Simulation summary

intermetallic La3MgBi5 (P6_3/mcm, hexagonal) by r2SCAN+rVV10 → unscreened Drude plasma energy 2.74 eV, minimum Drude plasma frequency over polarization directions 2.42 eV, lowest bulk plasmon energy 13.40 eV, solar absorptivity of the opaque material 47 %, T_vis of a 10 nm film 23 %, hyperbolic spectral bandwidth Δ(ħω) 0.00 eV
LaMgIn4O8 (lanthanum magnesium indium oxide) (R3m, rhombohedral) by r²SCAN → unscreened Drude plasma energy 2.47 eV, lowest bulk plasmon energy 0.99 eV, onset of interband transitions 1.12 eV, energy width of the transparent range above the plasmon 0.13 eV, solar absorptivity of the opaque material 80 %, T_vis of a 10 nm film 92 %
platinum monogermanide (PtGe) (C2/m, monoclinic) by r²SCAN → unscreened Drude plasma energy 5.53 eV, minimum Drude plasma frequency over polarization directions 3.68 eV, lowest bulk plasmon energy 18.37 eV, negative of the ratio of the real to the imaginary part of the permittivity at 633 nm 0.21, solar absorptivity of the opaque material 38 %, T_vis of a 10 nm film 25 %
intermetallic La2MgGa6 (P-3m1, trigonal) by r²SCAN → unscreened Drude plasma energy 3.44 eV, minimum Drude plasma frequency over polarization directions 3.01 eV, lowest bulk plasmon energy 13.25 eV, negative of the ratio of the real to the imaginary part of the permittivity at 633 nm 0.12, solar absorptivity of the opaque material 36 %, T_vis of a 10 nm film 15 %